| Crystal | Symmetry | Case | experiment | Functional | Result |
|---|---|---|---|---|---|
| LiSmOs | P4/nmm | no spin | - | r2SCAN | volume 21.4 Å³/atom |
| Al₂BeMg | Cmcm | - | - | r2SCAN | density 2.33 g/cm³; cohesive energy 3.14 eV/atom; states at Fermi level 0.28 per eV per atom |
| KSb2O3I | R3m | - | - | r2SCAN+rVV10 | net moment 0.00 μB/atom |
| CdLiKS₂ | I-4m2 | - | - | r2SCAN+rVV10 | energy of formation -1.22 eV/atom |
| Ba(OH)Cl·2H₂O | P4/nmm | - | - | r2SCAN+rVV10 | calculated least direct gap 5.46 eV |
| Mn₃Cs₄Br₁₂ | R-3m | - | - | r2SCAN+U | volume 33.8 Å³/atom |
| Li₃NaF₄ | R-3m | - | - | r2SCAN | density 2.78 g/cm³; energy above competing phases 32 meV/atom; cohesive energy 4.25 eV/atom |
| PbCu2O2 | C2/c | - | - | r2SCAN+rVV10 | density 8.28 g/cm³; cohesive energy 4.20 eV/atom |
| Cu₂KTe₂ | I4/mmm | - | - | r2SCAN | density 5.42 g/cm³; cohesive energy 3.14 eV/atom; states at Fermi level 0.34 per eV per atom |
| Gd₂S₃ | P4₂/nmc | - | Gd2S3 (phase not stated): density 6.1 g/cm³ | PBE | density 5.89 g/cm³; energy above competing phases 44 meV/atom; cohesive energy 5.37 eV/atom |
| LiMnRe3O12 | R3 | - | - | r2SCAN+U | volume 19.6 Å³/atom |
| spinel MnLu₂Se₄ | - | - | - | r2SCAN+rVV10 | largest atomic moment 4.33 μB; magnetisation 0.00 T; lead of parallel spins over the best other order -6 meV per magnetic atom |
| Ni2B6O11 | C2 | - | - | r2SCAN+U | bulk modulus 199 GPa |
| Mn₂BaSbO₆ | P1 | - | - | HSE06 | calculated least direct gap 2.78 eV |
| BiTlGe₃Te₅ | R3m | - | - | r2SCAN+rVV10 | density 7.07 g/cm³; energy above competing phases 35 meV/atom; cohesive energy 3.10 eV/atom |
| NpBa₂LiO₆ | Fm-3m | - | - | r2SCAN | volume 14.7 Å³/atom |